amorphous Al2O3 with 7.2 OH per nm², F atom (bonded to Al of the surface) of reacted SF4 (split into F2OS (with O from the slab, with no bond to the surface), HF (with H from the slab, with no bond to the surface) and F (on Al)), coverage 0.90 per nm² by r2SCAN ΔSCF on r2SCAN+rVV10 geometries (remark: its lab check passed, but had no case like this; one small patch, and a learned potential made the glass; the surface is metastable, as it has a lower form; other products may be lower) → F 1s core-electron binding energy (CEBE) from the adsorbate-free substrate's vacuum level on a scale anchored to one measured line 690.02 eV
m-HfO2(010) with TiN(001) top and bottom electrodes and 3.7 additional O atoms per nm², added F atom (bonded to 2 Hf at 2.20 to 2.32 Å and 1 Ti at 2.21 Å; 2.0 Å into the monoclinic HfO2(010) from the electrode's outer plane) at F on O's site (2.0 Å into the monoclinic HfO2(010) from the electrode's outer plane) in a stack by PBEsol ΔSCF on r2SCAN geometries (remark: atoms' shifts narrowly missed their lab check; one small model of the interface; the oxide's binding energies are probably too high) → F 1s binding energy relative to the Fermi level, calibrated to one measured line 686.04 eV